| crystal | symmetry | case | method | result |
|---|---|---|---|---|
| defect chalcopyrite HgGa2S4 | I-4, No. 82 | - | ensemble Monte Carlo (on r2SCAN's valleys corrected by HSE06) | drop in electron drift velocity from its peak to its value at twice the peak field 23 %; peak drift velocity vp of electrons 1.618 10⁷ cm/s; applied field needed to bring electrons to 90% of their highest drift velocity 59 kV/cm; μe along the field (Monte Carlo) 290 cm² V⁻¹ s⁻¹; threshold field Eth for peak electron velocity 79 kV/cm; average carrier energy for electrons under a 100 kV/cm applied field 0.462 eV |
| Zn2HfO4 | C2/m | temperature: 300, mass of: O, mass: 9.3 | Boltzmann equation in r2SCAN, with O's mass set to 9.3 | wave-like tunneling fraction of the lattice thermal conductivity at 300 K from the Boltzmann transport equation in r2SCAN with the mass of one element altered 1.51 %; Γ_4ph/Γ_total of heat-carrying phonons at 300 K (r2SCAN, BTE, mass of one element changed) 7.7 %; mean free path Λ50 at which the normalized cumulative κ_lat reaches 0.5 (r²SCAN BTE, one element's mass modified, T = 300 K) 90.3 nm; κph,a (300 K, r2SCAN BTE, modified mass for one atomic species) 10.65 W/m·K; κl,b (300 K, BTE, r2SCAN, mass substitution on one element) 20.91 W/m·K; r²SCAN Boltzmann transport lattice thermal conductivity κ_lat along c at 300 K with an artificial mass for one element 15.00 W/m·K |
| Fe4Ir | I4/m, No. 87 | - | r²SCAN | total magnetic moment per atom 2.40 μB/atom |
| Zn3In2Te6 | R3, No. 146 | - | r²SCAN | κph,a (300 K, r2SCAN BTE) 3.07 W/m·K; b-axis lattice thermal conductivity at 300 K from the Boltzmann transport equation with r2SCAN 3.07 W/m·K; κL,c(300 K) from DFT (r2SCAN) + phonon BTE 3.04 W/m·K; cutoff MFP giving half of the total lattice thermal conductivity at 300 K by the BTE with the r2SCAN meta-GGA 92.5 nm; κL (avg., isotopically pure, 300 K, r2SCAN-BTE) 3.09 W/m·K; four-phonon scattering fraction for heat-carrying modes at 300 K from the Boltzmann transport equation with r2SCAN 8.8 % |
| BaCaGe | Pnma | (101) surface | r²SCAN | ionisation energy 2.33 eV |
| CaFe2O4-type BaDy2O4 | - | - | r²SCAN | incompressibility 127 GPa |
| Ca2BeN2 | C2/m, No. 12 | - | r²SCAN | V/N 14.4 Å³ per atom |
| SrZnOS | P6_3mc, No. 186 | - | r²SCAN | density 4.35 g/cm³; energy relative to the most stable decomposition products -3 meV atom⁻¹; atomisation energy per atom 4.32 eV atom⁻¹ |